First-principles data

crystal, system, method, remark, overall reaction energy per atom removed [eV]
NiCl2(10-14) surface, "reaction Ni* + 2 Cl* + 2 H2O(g) → Ni vacancy + Ni(OH)2(g) + 2 HCl(g) at a top Ni atom (originally bonded to 5 Cl), lateral cell area of 1.44 nm²", r²SCAN+rVV10, this method missed its lab check on which materials etch, 5.10
"fluorinated monoclinic ZrO2(-111), with 18.0 F per nm²", "reaction Zr* + 4 F* + 2 Ga(NMe2)3(g) → Zr vacancy + ZrF2(NMe2)2(g) + 2 GaF(NMe2)2(g) at a top Zr atom (originally bonded to already come out onto the surface, 6.4 Å from its site, and has 6 F), in a rebuilt form of the surface, 1.33 nm² cell", rev-vdW-DF2//r²SCAN+rVV10, "r2SCAN+rVV10 missed its lab check on which materials etch; the surface has many rebuilt forms, and lower ones may exist; the surface is metastable, as it has a lower form", 2.85